First-principles data

1. Cl2 adsorbate on an unpassivated Si0.5Ge0.5(100) substrate, p(2×2) buckled-dimer reconstruction, coverage 0.82 per nm², reacted: split into 2 × Cl (on Si), 1 Cl-Cl bond opened: RPBE-D3//r2SCAN+rVV10 (remark: the same calculation in r2SCAN+rVV10 missed its lab check; one random arrangement of the alloy) reactive adsorption energy from the gas (negative if exothermic) -4.63 eV
2. H2O2/(2×1)-O/W(110) with half a monolayer of threefold-site O, coverage 0.88 per nm², reacted: split into 2 × OH (on W), 1 O-O bond opened: rev-vdW-DF2 (remark: not checked against measurements; other products may be lower) reactive adsorption energy from the gas (negative if exothermic) -5.66 eV
3. W(NtBu)2(NMe2)2 adsorbed on bare Ta(110), coverage 0.81 per nm², reacted: split into WC10H24N3 (on Ta), C2H4N (on Ta) and 2 × H (on Ta), 1 W-N and 2 C-H bonds opened: rev-vdW-DF2 (remark: the same calculation in r2SCAN+rVV10 missed its lab check; other products may be lower) reactive adsorption energy from the gas (negative if exothermic) -6.46 eV
4. trisilylamine adsorbed on hydroxylated bixbyite In2O3(111), with 3.4 bridging OH per nm², coverage 0.56 per nm², reacted: split into Si3NH8 (on O) and H (on O), 1 Si-H bond opened: rev-vdW-DF2//r2SCAN+rVV10 (remark: not checked against measurements; electrons probably enter the slab's conduction band, so it's sensitive to the cell and method; other products may be lower) reactive adsorption energy from the gas (negative if exothermic) -2.43 eV